We ran HSE06 on the H(i)-N(C) associate in 4H-SiC (4H polytype, charge +1, spin 1/2, on the quasi-cubic site of C, about Cs symmetry, nucleus: Si with 4 C at 1.87 to 1.89 Å, 2.46 Å from the atom with the most spin) (remark: this charge is never the stable one; the isotropic part lacks core polarization) and found that its isotropic part of the ²⁹Si hyperfine tensor is -23.4 MHz and its anisotropic part b of the silicon-29 hyperfine interaction (where A∥ = a + 2b) is -1.89 MHz. We ran HSE06 on C on Si's site next to Sb on Si's site in diamond cubic Si [Fd-3m] (charge 0, spin 1/2, about C3v symmetry, nucleus: Si with 4 Si at 2.34 to 2.36 Å, 6.38 Å from the atom with the most spin, mean of 3 alike) (remark: the isotropic part lacks core polarization) and found that its isotropic part of the ²⁹Si hyperfine tensor is -11.8 MHz and its anisotropic part b of the silicon-29 hyperfine interaction (where A∥ = a + 2b) is -1.13 MHz. We ran DD-PBE0 on HSE06 geometries on the O(i)-O(i) associate in beta-Si3N4 [P63/m] (charge -1, spin 1/2, about C1 symmetry, nucleus: Si with 4 N at 1.72 to 1.74 Å, 2.61 Å from the atom with the most spin) (remark: the isotropic part lacks core polarization) and found that its isotropic part of the ²⁹Si hyperfine tensor is -54.8 MHz and its anisotropic part b of the silicon-29 hyperfine interaction (where A∥ = a + 2b) is -5.03 MHz.